Calculated properties

melilite-type La2Be2GeO7; r2SCAN; modulus of rigidity (G) 75.5 GPa; tensile modulus 194 GPa; Poisson's ratio 0.29; density 5.45 g/cm³; bulk modulus 151 GPa; Ranganathan–Ostoja-Starzewski anisotropy index 0.04
SrBiIn2O6 in R3; r2SCAN; modulus of rigidity (G) 50.1 GPa; tensile modulus 133 GPa; Poisson's ratio 0.33; density 7.24 g/cm³; bulk modulus 122 GPa; Ranganathan–Ostoja-Starzewski anisotropy index 0.25
Pd3Pt4Al2 in C2/m; r2SCAN; modulus of rigidity (G) 54.1 GPa; tensile modulus 150 GPa; Poisson's ratio 0.39; density 14.4 g/cm³; bulk modulus 217 GPa; Ranganathan–Ostoja-Starzewski anisotropy index 2.0
BaCeS3 in Pnma; r2SCAN+rVV10; modulus of rigidity (G) 23.4 GPa; tensile modulus 62.0 GPa; Poisson's ratio 0.33; density 4.39 g/cm³; bulk modulus 59.5 GPa; Ranganathan–Ostoja-Starzewski anisotropy index 0.53
La3FeAlS7 in P63; r2SCAN; modulus of rigidity (G) 26.3 GPa; tensile modulus 68.9 GPa; Poisson's ratio 0.31; density 4.39 g/cm³; bulk modulus 58.8 GPa; Ranganathan–Ostoja-Starzewski anisotropy index 0.67
Ca2SeS in R-3m; r2SCAN; modulus of rigidity (G) 39.4 GPa; tensile modulus 95.9 GPa; Poisson's ratio 0.22; density 3.23 g/cm³; bulk modulus 56.4 GPa; Ranganathan–Ostoja-Starzewski anisotropy index 0.25
Sc3CuGa5 in P-62m; r2SCAN; modulus of rigidity (G) 54.3 GPa; tensile modulus 137 GPa; Poisson's ratio 0.26; density 5.94 g/cm³; bulk modulus 95.9 GPa; Ranganathan–Ostoja-Starzewski anisotropy index 0.88
LaZn2Ga2 in I4/mmm; r2SCAN; modulus of rigidity (G) 52.9 GPa; tensile modulus 130 GPa; Poisson's ratio 0.23; density 6.97 g/cm³; bulk modulus 80.2 GPa; Ranganathan–Ostoja-Starzewski anisotropy index 0.40
C7H11NO4S in P-1; r2SCAN+rVV10; modulus of rigidity (G) 7.1 GPa; tensile modulus 18.4 GPa; Poisson's ratio 0.30; density 1.61 g/cm³; bulk modulus 14.2 GPa; Ranganathan–Ostoja-Starzewski anisotropy index 2.9
NiIrAsO6 in P-31c; r2SCAN+U; modulus of rigidity (G) 83.0 GPa; tensile modulus 213 GPa; Poisson's ratio 0.28; density 7.59 g/cm³; bulk modulus 153 GPa; Ranganathan–Ostoja-Starzewski anisotropy index 0.40
Mn4CrO8 in C2/m; r2SCAN+U; modulus of rigidity (G) 59.1 GPa; tensile modulus 149 GPa; Poisson's ratio 0.26; density 4.46 g/cm³; bulk modulus 88.3 GPa; Ranganathan–Ostoja-Starzewski anisotropy index 2.4
Li2B10H10 in P6422; r2SCAN; modulus of rigidity (G) 8.6 GPa; tensile modulus 22.3 GPa; Poisson's ratio 0.30; density 1.05 g/cm³; bulk modulus 17.8 GPa; Ranganathan–Ostoja-Starzewski anisotropy index 0.60
Y3Pt2ZnIn3 in P-62m; r2SCAN; modulus of rigidity (G) 44.6 GPa; tensile modulus 116 GPa; Poisson's ratio 0.30; density 9.07 g/cm³; bulk modulus 95.5 GPa; Ranganathan–Ostoja-Starzewski anisotropy index 1.2
Ti2Ta3W in P-1; r2SCAN; modulus of rigidity (G) 69.3 GPa; tensile modulus 184 GPa; Poisson's ratio 0.33; density 13.2 g/cm³; bulk modulus 182 GPa; Ranganathan–Ostoja-Starzewski anisotropy index 0.09
TiCuZn6 in P4/mmm; r2SCAN; modulus of rigidity (G) 52.6 GPa; tensile modulus 136 GPa; Poisson's ratio 0.30; density 7.53 g/cm³; bulk modulus 111 GPa; Ranganathan–Ostoja-Starzewski anisotropy index 0.91
Ni5AsSe2 in I4/mmm; r2SCAN+rVV10; modulus of rigidity (G) 30.2 GPa; tensile modulus 76.7 GPa; Poisson's ratio 0.27; density 7.59 g/cm³; bulk modulus 53.6 GPa; Ranganathan–Ostoja-Starzewski anisotropy index 1.4